1. amorphous Al2O3 on amorphous InGaZnO4, O atom (bonded to 1 Zn at 1.94 Å and 3 In at 2.13 to 2.21 Å; 3.2 Å from the defect's centre; 3.0 Å into the amorphous InGaZnO4 from the interface) at an O vacancy with added N (charge -1; 0.1 Å into the amorphous InGaZnO4 from the interface) in a stack: r2SCAN ΔSCF on HSE06 geometries (remark: atoms' shifts narrowly missed their lab check; one small model of the interface; includes a wider rearrangement of the stack) core-level O 1s binding-energy shift (relative to the same atom without the defect) -0.21 eV